According to GW (G0W0@PBEsol), ordered In0.5Ga0.5P (Cm) has a computed E_gap of 1.7 eV. When In0.5Ga0.5P (phase not stated) is measured, the band gap is 1.8 eV. According to HSEsol, CSiO4 (F-43m) has a computed E_gap of 7.6 eV. According to PBE0, wurtzite Si0.5Ge0.5 has a computed E_gap of 1.7 eV. When Si0.5Ge0.5 (alloy, amorphous) is measured, the optical gap is 1.45 eV (film, hydrogenated a-Si,Ge:H, about 50 at.% Ge, glow discharge, Tauc plot). According to PBEsol, SnSi3C2Ge2 (Cm) (+2% uniaxial strain along [001]) has a computed E_gap of 0.0 eV. According to GW (G0W0@PBE), Al2GaP3 (P3m1) has a computed E_gap of 2.2 eV. According to PBE0@PBE, Mg2Na4SeS3 (Fmm2) (+4.5% uniaxial deformation along [010], cell otherwise fixed) has a computed E_gap of 4.1 eV. According to LDA, TaTiSi2 (Cmmm) (on the lattice of ZrTiSi2) has a computed E_gap of 0.0 eV. According to HSE06, In8SeSTe6 (Cmm2) (uniaxial strain ∥ [010]: +1.5%) has a computed E_gap of 0.4 eV. According to PBE+D3(BJ), In2NBr (R3m) (in the In2NI lattice) has a computed E_gap of 0.3 eV. According to optB88-vdW, ordered SnS0.5Se0.5 (R-3m) (in the Pb2SSe lattice) has a computed E_gap of 0.0 eV. According to PBE, CoLiF4 (P21/c) (spin-polarized, FM) has a computed E_gap of 0.2 eV. According to PBE0, ordered Hg0.5Zn0.5S (P3m1) has a computed E_gap of 1.5 eV. At the PBE+D3(BJ) level, AuNaClI (Pmm2) shows a computed E_gap of 0.8 eV. At the PBE level, GaInBP3 (Cm) shows a computed E_gap of 0.3 eV. According to HSE06@PBE, W4SSe7 (Pm) (remark: doubtful: the k-points may have missed a band edge, or a crossing of bands) has a computed E_gap of 1.3 eV. According to r2SCAN, TaVMoO8 (P1) (P1 order with 100% unlike pairs) (remark: doubtful: the cells may differ in a second way, such as a distortion that only some of them made, so their differences needn't come from the stated change) has a computed E_gap of 1.5 eV.